Simulation summary

Ga<sub>4</sub>BiAs<sub>2</sub>Sb (Pmm2) / PBEsol / ρ<sub>calc</sub> 6.011 g/cc / average distance from each atom to its closest neighbor 2.538 angstrom / cell length a 4.193 angstrom / b 8.398 angstrom / c lattice constant 5.959 angstrom / average nearest-neighbor distance at the 4-coordinate Bi site 2.682 angstrom
AuCuSn<sub>2</sub> (P-3m1), uniaxial strain ε = -0.75% along [1-100] / LDA (remark: doubtful: the k-mesh, or the interpolation on it, may be too coarse) / electronic density of states near the Fermi level (within about 0.2 eV) 0.343 states/eV per atom / avg. Fermi velocity v<sub>F</sub> 10.95 10⁵ m/s
YSi2TaO8 (I-4m2) / SevenNet-l3i5 (machine-learned potential) / mean atomic volume 11.3 Å³ per atom
TiRu<sub>2</sub>Ag (P4/mmm) / PET-MAD-S 1.6 (machine-learned potential) / Voigt–Reuss–Hill shear modulus 54.06 GPa / Young's modulus (Voigt–Reuss–Hill average) 146.2 GPa / elastic stiffness constant C<sub>11</sub> 253.2 GPa / elastic stiffness constant C<sub>12</sub> 137.4 GPa / elastic stiffness constant C<sub>13</sub> 139.6 GPa / elastic stiffness constant C<sub>33</sub> 177.6 GPa
HfWTi<sub>2</sub>O<sub>8</sub> (Pm), +0.5% equibiaxial strain in (001) / vdW-DF-C09 (remark: doubtful) / electronic density of states near the Fermi level (within about 0.4 eV) 0.415 states/eV per atom
Zn7S6Se (Imm2) / PBEsol / hole eff. mass (directional harmonic avg.) 0.397 m₀
NiAs-type MnSe / SevenNet-l3i5 (machine-learned potential) / lowest q = 0 optical phonon frequency ν<sub>opt</sub> (minus sign if imaginary) 125.8 1/cm
Na<sub>3</sub>AsSe<sub>4</sub> (P-42<sub>1</sub>c) / PBE+D3(BJ) / hole eff. mass (directional harmonic avg.) 0.745 m₀
La<sub>2</sub>RuAlO<sub>6</sub> (Fm-3m) / r2SCAN / electronic density of states near the Fermi level (within about 0.2 eV) 0.465 states/eV per atom
Ba<sub>2</sub>SrTi<sub>3</sub>O<sub>9</sub> (Cm), +1% equibiaxial strain in (001) / PBEsol / calculated energy band gap 2.21 eV
YGa<sub>3</sub>Al<sub>2</sub>N<sub>6</sub> (P3m1) / HSE06+D3(BJ)-ATM / calculated min. direct gap 3.239 eV
In<sub>4</sub>Te<sub>2</sub>SeS (P3m1), (0001) plane strained biaxially by +1.5%, remaining dimensions unchanged / LDA (remark: doubtful: the gap is so narrow that the bands may be crossed or inverted) / calculated energy band gap 0.08 eV
ScGa<sub>2</sub>BP<sub>4</sub> (Pm), at 4 GPa / LDA / electron effective mass 0.48 m₀
B11 TiCu, (001) plane strained biaxially by +2.25%, remaining dimensions unchanged / LDA / electronic density of states near the Fermi level (within about 0.2 eV) 0.636 states/eV per atom / avg. Fermi velocity v<sub>F</sub> 3.719 10⁵ m/s / strain-induced change in total energy 13.98 meV per atom / mean in-plane stress (negative in compression) 6.931 GPa
NaLaSn2O6 (Imm2) / HSE06@PBE / calculated energy band gap 3.73 eV
Mg<sub>3</sub>Al (Pm-3m) / PBE / bulk modulus B 46 GPa